First-principles data

Formula, Symmetry, Case, Functional, Remark, Result
WPt, P4/mmm, "-4.5% uniaxial strain along [110], other dimensions held", EAM (force field), -, lowest optical phonon at the zone centre (negative if imaginary) 83.58 cm⁻¹
CdZn5Te6, Amm2, -, SevenNet-0+D3(BJ) (machine-learned potential), doubtful: it relaxed to a cell whose proportions differ from the given one's by over 8%, lowest optical phonon at the zone centre (negative if imaginary) -51.01 cm⁻¹
GaAlP2, P3m1, at 2 GPa, PET-OMAD-S (machine-learned potential), -, lowest optical phonon at the zone centre (negative if imaginary) 63.77 cm⁻¹
BaCaHf2O6, Fm-3m, -, MACE-MPA-0 (machine-learned potential), -, lowest optical phonon at the zone centre (negative if imaginary) -177.8 cm⁻¹
wurtzite MgO, P63mc, +1.5% biaxial strain in the (11-20) plane, MACE-MPA-0 (machine-learned potential), -, lowest optical phonon at the zone centre (negative if imaginary) 172.2 cm⁻¹
Heusler TiCo2Sn, -, -, r2SCAN, -, lowest optical phonon at the zone centre (negative if imaginary) 210.7 cm⁻¹
Hg4SSe3, Cm, -, Stillinger-Weber (force field), -, lowest optical phonon at the zone centre (negative if imaginary) 47.09 cm⁻¹
Sc2InBN4, P4/mmm, -, SevenNet-0 (machine-learned potential), -, lowest optical phonon at the zone centre (negative if imaginary) -528.5 cm⁻¹
MoTiC2, P-6m2, -, PBEsol, -, lowest optical phonon at the zone centre (negative if imaginary) 287.5 cm⁻¹
YInN2, P4/nmm, "+1.5% biaxial strain in the (001) plane, other dimensions held", PBE, -, lowest optical phonon at the zone centre (negative if imaginary) 59.69 cm⁻¹
ScAl3O6, P-3m1, at 12 GPa, PBE, -, lowest optical phonon at the zone centre (negative if imaginary) 143.3 cm⁻¹; mean electronic relative permittivity 3.638
RuCoAl2, P4/mmm, +6.75% shear strain between [110] and [001], MACE-MPA-0 (machine-learned potential), -, lowest optical phonon at the zone centre (negative if imaginary) 164.2 cm⁻¹
OsPt2, Immm, -, PET-OMat-S (machine-learned potential), -, lowest optical phonon at the zone centre (negative if imaginary) 99.95 cm⁻¹
HgZnS2, P3m1, "-3.6% biaxial strain in the (0001) plane, other dimensions held", PBEsol, -, lowest optical phonon at the zone centre (negative if imaginary) 25.41 cm⁻¹
anatase hafnia, -, -, LDA, -, lowest optical phonon at the zone centre (negative if imaginary) 118.5 cm⁻¹
chalcopyrite AgGaS2, I-42d, started as Cc, PBE, -, lowest optical phonon at the zone centre (negative if imaginary) 35.00 cm⁻¹
CuPt-ordered InGaSb2, -, -, PBEsol, -, lowest optical phonon at the zone centre (negative if imaginary) 34.73 cm⁻¹
WMoO4, P-6m2, -, PBE+D3(BJ), -, lowest optical phonon at the zone centre (negative if imaginary) 24.34 cm⁻¹
Mg2AsCl, R3m, -, PBE, -, lowest optical phonon at the zone centre (negative if imaginary) 57.29 cm⁻¹
In4P2AsSb, P-4m2, +1.5% biaxial strain in the (001) plane, PBEsol, -, lowest optical phonon at the zone centre (negative if imaginary) 37.11 cm⁻¹
InGaNSb, R3m, -, MACE-MPA-0 (machine-learned potential), -, lowest optical phonon at the zone centre (negative if imaginary) 59.66 cm⁻¹
rutile vanadium dioxide, P42/mnm, -, PBE, -, lowest optical phonon at the zone centre (negative if imaginary) -254.9 cm⁻¹
wurtzite CdTe, P63mc, -, PBEsol, -, lowest optical phonon at the zone centre (negative if imaginary) 27.20 cm⁻¹
AgZn, P4/mmm, -, LDA, -, lowest optical phonon at the zone centre (negative if imaginary) 164.4 cm⁻¹